First-principles data

Crystal & Symmetry & Method & Result \\
\hline
RhSrBaO$_3$ & #12 & HSE06 & calculated gap of one spin 2.73 eV \\
RbS$_2$AtO$_8$ & #12 & r²SCAN & calculated band gap 3.05 eV \\